First-principles data

[GW (G0W0@PBE)] PtTeBr2 [P21/m, No. 11], cell parameters taken from PtTeCl2: calculated smallest valence-to-conduction band gap at the same k-point = 1.904 eV
[LDA] ordered In0.4Al0.6Sb [I-4m2, No. 119]: calculated smallest valence-to-conduction band gap at the same k-point = 0.712 eV
[ωB97X] Rb2PdF3Cl [Amm2, No. 38], under +2.25% shear between [001] and [010]: calculated smallest valence-to-conduction band gap at the same k-point = 9.019 eV
[rSCAN] KIrSe2 [R3m]: calculated smallest valence-to-conduction band gap at the same k-point = 1.349 eV
[HSE06] MgZn3S3Te [P3m1, No. 156]: calculated smallest valence-to-conduction band gap at the same k-point = 1.441 eV, directionally averaged hole effective mass (harmonic mean) = 0.328 m_0
[HSEsol] RbAlSbH [P3m1]: calculated smallest valence-to-conduction band gap at the same k-point = 2.315 eV
[HSE06] MgAg2SiS4 [I-4, No. 82]: calculated smallest valence-to-conduction band gap at the same k-point = 3.184 eV, directionally averaged hole effective mass (harmonic mean) = 1.056 m_0, modulus of rigidity (Hill average) = 18.62 GPa, Young's modulus (Voigt–Reuss–Hill average) = 50.56 GPa, C11 = 76.97 GPa, C12 = 49.78 GPa
[PBEsol] scheelite-type HfSiO4, ε_biax = -2.4% in the (110) plane: calculated smallest valence-to-conduction band gap at the same k-point = 4.950 eV